Calculated properties

Task: estimate the r²SCAN result for V12GaSi3 (#47).
Answer: shear modulus G 80.2 GPa, Young modulus 212 GPa, Poisson's ratio 0.32, D_calc 6.13 g/cc, bulk modulus under hydrostatic loading 199 GPa and universal anisotropy factor A_U 0.15

Task: estimate the r²SCAN result for BaCaCuO3 (#12).
Answer: shear modulus G 52.7 GPa, Young modulus 135 GPa, Poisson's ratio 0.28, D_calc 5.48 g/cc, bulk modulus under hydrostatic loading 103 GPa and universal anisotropy factor A_U 0.32

Task: estimate the r²SCAN result for AlHf4N2S (#187).
Answer: shear modulus G 112 GPa, Young modulus 277 GPa, Poisson's ratio 0.24, D_calc 11.1 g/cc, bulk modulus under hydrostatic loading 177 GPa and universal anisotropy factor A_U 0.16

Task: estimate the r²SCAN result for PrRu2Al10 (#63).
Answer: shear modulus G 78.0 GPa, Young modulus 193 GPa, Poisson's ratio 0.23, D_calc 4.77 g/cc, bulk modulus under hydrostatic loading 121 GPa and universal anisotropy factor A_U 0.15